Calculated properties

W2MoGeSi5 (space group Cm, no. 8) was studied in PET-OMAD-S (machine-learned potential), where its lowest zone-centre optic mode frequency (negative when imaginary) equals 134.1 cm^-1.
Within DFT-PBEsol, ZnSiN2 (space group P3m1, no. 156) is found to have a lowest zone-centre optic mode frequency (negative when imaginary) of 162.1 cm^-1.
Within PET-OMAD-S (machine-learned potential), SnSi2CGe2 (space group Imm2, no. 44) is found to have a lowest zone-centre optic mode frequency (negative when imaginary) of 63.46 cm^-1.
Within MACE-MPA-0 (machine-learned potential), CoPt (space group Pmma, no. 51) is found to have a lowest zone-centre optic mode frequency (negative when imaginary) of 75.72 cm^-1.
Within PET-OMat-S (machine-learned potential), Tl2VCS (space group P-6m2) is found to have a lowest zone-centre optic mode frequency (negative when imaginary) of 33.68 cm^-1.
AgInSTe (space group R3m, no. 160) was studied in SevenNet-l3i5 (machine-learned potential), where its lowest zone-centre optic mode frequency (negative when imaginary) equals 51.34 cm^-1.
Within MACE-MPA-0 (machine-learned potential), YCuOTe (space group P3m1, no. 156) is found to have a lowest zone-centre optic mode frequency (negative when imaginary) of 66.29 cm^-1.
FeNiB (space group Ima2, no. 46) was studied in MACE-MPA-0 (machine-learned potential), where its lowest zone-centre optic mode frequency (negative when imaginary) equals 120.8 cm^-1.